Simulation summary

crystal & space group & theory & result \\
\hline
RuMo & #12 & r2SCAN meta-GGA & cell volume per atom 14.6 Å^3/atom \\
InTe & #166 & r2SCAN+rVV10 & mean Bader effective charge Q$_{B}$ of In 0.57 e; mean Bader effective charge Q$_{B}$ of Te -0.57 e \\